K2ZrGe2O7 (#15) by G0W0 from r2SCAN → offset of the lowest direct bandgap above the fundamental bandgap in one-shot GW before excitonic corrections 0.03 eV
UON (#62) by r²SCAN → largest local moment 0.92 Bohr magnetons, μ_0M_s 0.32 T, magnetic energy difference ΔE = E_other − EFM (lowest-energy other order) 18 meV per magnetic atom
thallium bismuth sulfide TlBiS2 (#166) by an optimally tuned hybrid (PBE-based) → tuned short-range Hartree–Fock exchange fraction 17.9 %, ⟨r²⟩ − ⟨r⟩² of the Wannier function used for tuning 3.62 Å²
Pr5Si3O12N (#176) by r²SCAN → formation energy from the elements -3.32 eV/atom
Ca-Ag compound Ca3Ag2 (#148) by r²SCAN → calculated band gap Eg 0.00 eV
lanthanum copper cobalt oxide La2CuCoO6 (#148) by r²SCAN → formation energy from the elements -2.42 eV/atom
Rb3NiO2(O2)2 (#15) by r2SCAN+U → V/N 20.1 A^3/atom
NaAg(CN)2 (#12) by HSE06 → calculated minimum direct energy gap 3.92 eV
chromium vanadium molybdenum oxide CrVMoO7 (#2) by a test of r2SCAN+U's magnetic order (no splitting calculated) → average altermagnetic splitting ⟨ΔE⟩ from HSE06 0.000 eV
NaLuHgF6 (P-1) by PBE0 → calculated minimum direct energy gap 6.07 eV, calculated band gap with SOC 5.87 eV, crystallographic density Dx 7.67 g/cm3, energy relative to competing phases 4 meV per atom
VRe2C2 (Cmcm) by r²SCAN → V/N 10.6 A^3/atom
YPtGe (I41md) by r²SCAN → magnetic moment 0.00 Bohr magnetons per atom